DFT results

Compound & Symmetry & Case & Functional & Remark & Result \\
\hline
AlN(0001) with three NH$_{2}$ and one NH$_{3}$ per four surface Al atoms & - & full inhibitor layer of butylphosphonic acid (bound by BuPO3H2 → PC4H10O3* + H*), 1.00 nm² supercell, coverage of 4.0 molecules/nm² & HSE06-D3(BJ)//r²SCAN+rVV10 & r2SCAN+rVV10 missed its lab check on layers' densities and losses; the polar slab has an unscreened field; this layer may not form & mean reaction energy per molecule -1.67 eV; reaction energy of putting back the most weakly held molecule -2.02 eV \\
reaction Ru(C6H6)(chd)* → Ru(chd)* + C6H6* on Ru(0001) precovered with 10.1 H per nm² & - & 1.59 nm² cell, chd: 1,3-cyclohexadiene & RPBE//rev-vdW-DF2 & the search may have missed a lower arrangement of the layer; the path may rise further; any barrier to entering the layer is left out; only an estimate, as no saddle converged & energy of the transition state relative to the gas-phase reactant 1.60 eV \\
single K atom on free-standing graphene with a six-atom vacancy (one ring removed) whose 6 edge atoms are each terminated by one F & - & - & HSE06+rVV10 on r²SCAN+rVV10 geometries & the same calculation in r2SCAN+rVV10 missed its lab check & binding energy (at its deepest site, against the free atom, positive if bound) 1.62 eV; energy relative to the free atom (at the transition state for passing through) 0.42 eV; energy relative to an adatom on the pristine sheet (at its deepest site) -0.29 eV; energy relative to an adatom on the pristine sheet (at the transition state for passing through) 1.76 eV \\
the gas-phase dissociative electron attachment e⁻ + GeCl3(StBu) → GeCl3⁻ + StBu & - & - & ωB97M-V//ωB97X-D3(BJ) & not checked against measurements & thermochemical threshold energy at 0 K -0.80 eV \\
gaseous BHBr & - & name: bromohydridoboron & ωB97X-D3(BJ) & - & zero-point energy 0.263 eV \\
Hf_W in a-WN & - & averaged over sites & PBEsol on r²SCAN geometries & not checked against measurements; a learned potential made the glass; sites were chosen for an easy hop of the host's atom & binding energy to a neighbouring W vacancy (positive if they attract) -0.12 eV; barrier to hop into a neighbouring W vacancy 0.63 eV; activation energy of the vacancy hop relative to W's own (barrier difference less binding) -0.45 eV \\
α-quartz SiO2 & P3221 & C on O's site next to P on Si's site, charge +1, spin 1, about C1 symmetry, nucleus: O with 1 P at 1.53 Å and 1 Si at 1.66 Å, 2.64 Å from the atom with the most spin & HSE06 hybrid DFT & - & principal ¹⁷O hyperfine value (smallest in size) -5.16 MHz; principal ¹⁷O hyperfine value (middle in size) -6.52 MHz; principal ¹⁷O hyperfine value (largest in size) -13.4 MHz; core-polarization part of the isotropic ¹⁷O hyperfine coupling 2.23 MHz \\
TiO$_{2}$ in the rutile structure & - & film orientation: (001), biaxial strain: -2%, space group: P42/mnm, axes: ideal rutile cell with a ≤ b & r²SCAN+rVV10 & this method missed its lab check; r2SCAN+rVV10 missed a lab check of how strain shifts anatase's soft mode; undoped rutile TiO2 comes out much too soft & soft-mode frequency along a 143 cm-1; soft-mode frequency along b 143 cm-1; soft-mode frequency along c 137 cm-1; soft-mode share of the ionic permittivity along a 0.96; soft-mode share of the ionic permittivity along b 0.96; soft-mode share of the ionic permittivity along c 1 \\
rutile SnO2 & P42/mnm & Cl on O's site next to a vacancy of O, in the lowest form on its migration path & r2SCAN meta-GGA & a rival form or path lies close; not checked against measurements & lowest principal value of the elastic dipole (positive if it expands the crystal) (charge +3, Fermi level at the valence band top) 9.0 eV; middle principal value of the elastic dipole (positive if it expands the crystal) (charge +3, Fermi level at the valence band top) 16.6 eV; highest principal value of the elastic dipole (positive if it expands the crystal) (charge +3, Fermi level at the valence band top) 22.0 eV \\
amorphous Si$_{3}$N$_{4}$ with 4.3×10¹⁴ cm⁻² NH$_{2}$ and 4.3×10¹⁴ cm⁻² NH & - & reaction N-H* + SiH2I2 → N-SiH2I* + HI, 1.16 nm² surface unit cell, gas-phase pressure of 10 Pa & transition-state theory on HSE06-D3(BJ)//r²SCAN+rVV10 & not checked against measurements; its edge-sharing tetrahedra may be unusually reactive; one patch of a glass that a learned potential made; the adsorbed by-product has given its proton to another atom; the slab has a lower form & Arrhenius activation energy of desorption of the gaseous product (250 °C) 1.24 eV; log10 of the rate constant of desorption of the gaseous product in s⁻¹ (250 °C) 4.2 \\
dangling bond on a Si atom bound to one other Si and two O atoms in the vicinity of the SiO$_{2}$ interface on (110) Si$_{0.75}$Ge$_{0.25}$ pseudomorphic to Si & - & 1.4 Å into the amorphous SiO2 from interface 1, total charge 0, reaction: Si• + HCl → Si-Cl + H & RPBE + transition-state theory with a kT/h prefactor & one path at one site in one model; not checked against measurements & log10 of the zero-point-corrected forward rate per second (at 125 °C) 8.4; log10 of the zero-point-corrected forward rate per second (at 400 °C) 10.5; log10 of the zero-point-corrected reverse rate per second (at 125 °C) 8.2; log10 of the zero-point-corrected reverse rate per second (at 400 °C) 10.3 \\
ordered Hf$_{0.5}$Zr$_{0.5}$O$_{2}$ & Pc, No. 7 & point defect Co$_\text{Hf}$, ordered phase of the alloy, minimum-energy defect configuration at each q & r2SCAN meta-GGA & the supercell may bias an open shell's anisotropy; not checked against measurements & lowest principal value of the elastic dipole (positive if it expands the crystal) (charge -1, Fermi level at the valence band top) -3.7 eV; middle principal value of the elastic dipole (positive if it expands the crystal) (charge -1, Fermi level at the valence band top) -2.1 eV; highest principal value of the elastic dipole (positive if it expands the crystal) (charge -1, Fermi level at the valence band top) 3.1 eV \\
W$_{5}$Si$_{3}$ & I4/mcm, No. 140 & off-center N_Si, Si at the 8h position & DFT (PBEsol) & not checked against measurements & formation energy relative to that of N's most stable site (extreme W-rich limit, where a native defect costs no energy) 0.30 eV; formation energy relative to that of N's most stable site (extreme Si-rich limit, where a native defect costs no energy) 1.73 eV; formation energy relative to that of N's most stable site (chemical potentials midway between their two extremes) 0.69 eV \\
gaseous BrF2 & - & name: bromine difluoride & B2GP-PLYP-D3(BJ)//ωB97X-D3(BJ) & not checked against measurements & vertical ionization energy 12.17 eV; adiabatic ionization energy 10.60 eV; vertical electron affinity 3.63 eV; adiabatic electron affinity 4.55 eV; anion vertical detachment energy 4.75 eV \\
polar orthorhombic (Pca21) Hf0.5Zr0.5O2 with Sc on 18.8% of the cation sites and compensating vacancies on 4.69% of the O sites & - & stress-free, one quasi-random Hf13Zr13Sc6O61 cell, single domain, axis 1 the long one and 3 along the polarization as counted from fluorite & HSE06 hybrid DFT & not checked against measurements; the polar phase is strongly distorted; a more distorted form of the stress-free polar phase is lower & elastic constant C11 279 GPa; elastic constant C22 406 GPa; elastic constant C33 406 GPa; elastic constant C23 127 GPa; elastic constant C13 74 GPa; elastic constant C12 119 GPa \\
Nb & Im$\bar{3}$m, No. 229 & under uniaxial tension along [100], all other stress components relaxed & RPBE & past the first instability in r2SCAN & true tensile stress (at 20% tensile strain) 15.5 GPa \\
ilmenite modification of PrAlO$_{3}$ & - & R$\bar{3}$, cell relaxed at zero pressure & HSE06 on r²SCAN+rVV10 geometries & not checked against measurements; the ilmenite-type cell's phonons weren't tested; 4f levels left out & calculated band gap 5.54 eV \\
amorphous In-Ga-Zn oxide (In:Ga:Zn = 3:2:1) & - & O atom (bonded to 2 In and 1 Zn; 3.65 Å from the defect) at interstitial H (charge -1; as a hydroxyl; nearest metals In at 2.6 Å, In at 2.7 Å, In at 2.9 Å, In at 2.9 Å and Ga at 3.2 Å) & r2SCAN meta-GGA & not checked against measurements; a learned potential made the glass; it may ionize in a larger cell; metals trap two of the electrons, and in HSE06 such forms are almost never as stable as charge +1; without the cell's charged background, about 0.2 eV higher per unit of positive charge; with the core hole its sign may differ & initial-state O 1s binding-energy shift (relative to its element's mean in the defect-free film) -0.61 eV; initial-state O 1s binding-energy shift (relative to the same atom without the defect) -0.01 eV \\
Si$_{0.5}$Ge$_{0.5}$(100)-(2×1) slab whose dimer atoms each carry one H & - & C atom (in C5H11O2; bonded to 4 C) of reacted tBuCOOH (turned into C5H11O2 (with H from the slab, on Si)), adsorbate coverage of 0.82 per nm² & r²SCAN ΔSCF on r²SCAN+rVV10 geometries & not checked against measurements; one random arrangement of the alloy; other products may be lower & core-level C 1s binding-energy shift (relative to C bonded to 4 C in gaseous tBuCOOH) -1.37 eV; initial-state part of the C 1s shift (relative to C bonded to 4 C in gaseous tBuCOOH) -0.03 eV; final-state (screening) part of the C 1s shift (relative to C bonded to 4 C in gaseous tBuCOOH) -1.34 eV \\
GaAs & - & H$_\text{i}$-V$_\text{As}$ complex, charge -1, spin 1/2, about C1 symmetry, nucleus: As with 4 Ga at 2.44 to 2.49 Å, 2.49 Å from the atom with the most spin & PBEsol on HSE06 geometries & this charge is never the stable one & quadrupole coupling eQVzz/h of ⁷⁵As -22.1 MHz; net spin on the atom (in its Voronoi cell) 0.071 electrons \\
electron-impact polar dissociation of NbI gas to I⁻ + Nb⁺ & - & - & B2GP-PLYP-D3(BJ)//ωB97X-D3(BJ) & not checked against measurements; an atom's spin-orbit lowering may be too small & thermochemical threshold energy at 0 K 7.10 eV \\
AlF$_{2}$I* → AlFI* + F* on Al/Ir-terminated IrAl(110) & - & - & harmonic transition-state theory on r²SCAN+rVV10//rev-vdW-DF2 & the same calculation in rev-vdW-DF2 missed its lab check on barriers; a pose with a barely broken bond is lower & log10 of the forward rate constant in s⁻¹ (200 °C) -0.7; log10 of the forward rate constant in s⁻¹ (300 °C) 1.7; log10 of the forward rate constant in s⁻¹ (400 °C) 3.3 \\
bare, unpassivated (0001) surface of the α polymorph of Al$_{2}$O$_{3}$ & - & C atom (in C3H5O2; bonded to 2 H and 2 C) of reacted EtCOOH (split into C3H5O2 (on Al) and H (on O)), adsorbate coverage of 0.73 per nm² & PBEsol ΔSCF on r²SCAN+rVV10 geometries & not checked against measurements; other products may be lower & core-level C 1s binding-energy shift (relative to C bonded to 2 H and 2 C in gaseous EtCOOH) -0.86 eV \\
interstitial H near the interface of pseudomorphic Si$_{0.5}$Ge$_{0.5}$ on Si(001) & - & 4.2 Å into the Si$_{0.5}$Ge$_{0.5}$ from interface 1, 2 Si neighbours at charge +1, 1 Si at charge -1 & TASK & one site in one model; a metastable level in HSE06; the same calculation in HSE06 missed its lab check & transition level above valence band of Si0.5Ge0.5 (+1/0) 0.30 eV \\